Simulation summary

DFT-HSE06 predicts that the Rb₂NaMnO₄(010) surface (P2₁/m) (d_slab = 5.9 Å) has a largest atomic spin magnetic moment of 1.636 μ_B. DFT-HSE06 predicts that the point defect Cs_Ba in BaI₂O₆ (C2/c) (site fraction 1/4) has a calculated widest gap in the density of states around EF of 4.727 eV and a calculated ε(lowest unoccupied) − ε(highest occupied) of 0.000 eV.